Computed values

r2SCAN+rVV10 predicts that tetragonal Hf₀.₅Zr₀.₅O₂ in P42/nmc with Gd at 12.5% and Si at 6.25% of the cation sites and O vacancies at 3.12% of the O sites for charge neutrality (stress-free, one quasi-random Hf13Zr13Gd4Si2O62 cell) (remark: the tetragonal cell is distorted, and is tetragonal only on average) has a mean Si charge state from Bader partitioning, positive for electron loss of 3.32 e.
r2SCAN predicts that a Ga atom (bonded to 5 O; 3.93 Å from the defect) at an O vacancy holding two H (charge 0; as two H on metals; the missing O was bonded to 2 Ga and 1 Zn; nearest metals Zn at 1.7 Å, Ga at 1.9 Å, Ga at 2.1 Å, Ga at 3.1 Å and Zn at 3.3 Å) in In-Ga-Zn oxide (amorphous, 1:2:1 metal atomic ratio) (remark: not checked against measurements; a learned potential made the glass; with the core hole its sign may differ) has a Ga 1s binding energy shift in the initial-state approximation, relative to the Ga mean in the pristine film of 0.23 eV and a Ga 1s binding energy shift without final-state effects, relative to the same atom in the absence of the defect of -0.07 eV.
r2SCAN on HSE06 geometries predicts that the yttrium–zirconium complex (Y_Al–Zr_Al) in alpha-Al₂O₃ (charge -1, spin 1, about C1 symmetry, nucleus: Al with 6 O at 1.84 to 2.02 Å, 3.55 Å from the atom with the most spin) has a ²⁷Al nuclear quadrupole coupling constant (NQCC) of -7.19 MHz and a ∫(ρ↑ − ρ↓) dV over the atom's Voronoi cell of 0.004 electrons.
PBEsol gives the band of the bend of OH bonded to Si (mixed with the Si-O stretch of OH bonded to Si; motion of the slab's own bonds; one mode per cell) at the reacting site after the step O-H* + SiHCl3 → O-SiHCl2* + HCl on amorphous SiO₂ with 4.1 OH/nm² (1.5 nm² cell) (remark: not checked against measurements; one small patch, and a learned potential made the glass; the product may have lower forms; rough, from few k-points) an infrared intensity per cell, sum of the two in-plane polarizations of 380 km/mol.
LDA predicts that wurtzite-type GaN with beryllium substituted on 25% and germanium on 25% of the cation sites (stress-free, one quasi-random Ga24Be12Ge12N48 cell, uniform polarization reversal through the layered hexagonal structure) (remark: not checked against measurements) has an energy barrier to polarisation reversal, ΔEb of 455.1 meV per formula unit, an energy offset of the reversed-polarization state from the starting state, without dopant migration of 8.4 meV per formula unit and a spontaneous polarization Ps (half the switched charge along c) of 145.5 μC/cm2.
HISS gives missing O atom near the interface of an Al₂SiO₅ film on GaN(0001) (3.0 Å into the amorphous Al2SiO5 from interface 1, the Ga face, (0001), of GaN against Al2SiO5, at a site bonded to 1 Al + 1 Si) (remark: one site in one model; shallow levels aren't counted; includes a wider rearrangement of the stack; a lower structure may be missing) an energetically favoured charge state with EF at the top of the GaN valence band of 2 e and a favored charge state under n-type-limit conditions, EF = EC of GaN of 0.00 e.
PBEsol gives the band of the antisymmetric deformation of CH3 bonded to Al and Mo (the lower in wavenumber of 2 such; one mode per cell) at the reacting site after the step AlHMe2 → AlMe2* + H* on bare Mo(110) (1.1 nm² cell) (remark: such values missed their lab check in r2SCAN+rVV10; the product may have lower forms) a ν̃_harm of 1228 cm⁻¹.
RPBE//rev-vdW-DF2 predicts that adsorbed CFCCHC(CF₂)O → adsorbed CF₂CCHCCF + adsorbed O on θ-CuAl₂(101) with Al/Cu termination (remark: the surface itself rearranges) has a barrier height from the adsorbed reactant to the transition state of 0.67 eV.
optB88-vdW//rev-vdW-DF2 predicts that I transfer from adsorbed SiBrI₂ to the Mo/Si-terminated tetragonal MoSi₂(110) surface to give SiBrI* and I* (remark: the same calculation in rev-vdW-DF2 missed its lab check; further bonds break past the saddle) has a barrier height from the adsorbed reactant to the transition state of 0.10 eV.
B2GP-PLYP-D3(BJ)//ωB97X-D3(BJ) predicts that the gas-phase ion-pair formation e⁻ + Ru(CO)(tBu-dad) → Ru(tBu-dad)⁻ + CO⁺ + e⁻ (tBu-dad: 1,4-di-tert-butyl-1,4-diazabutadiene) (remark: not checked against measurements; a ground state's spin is unsure) has a thermodynamic threshold (T = 0 K) of 16.29 eV.
binary-encounter-Bethe (BEB) theory on G0W0 levels//ωB97X-D3(BJ) gives gaseous CuH(acac) (name: (acetylacetonato)hydridocopper) (remark: not checked against measurements) a total electron ionization (EI) cross-section maximum of 18.4 Å² and an E(σ_max) for electron-impact ionization of 90 eV.
r2SCAN+rVV10 with HSE06 band edges + a hydrogenic model with r2SCAN's band mass predicts that Cd on As's site in As2Se3 [C2/m] (on the 4i site with 6 Se neighbours at a mean 2.68 Å) (remark: this method missed its lab check) has a (0/1−) CTL above the VBM of 0.00 eV and a (0/1−) CTL below the CBM of 1.06 eV.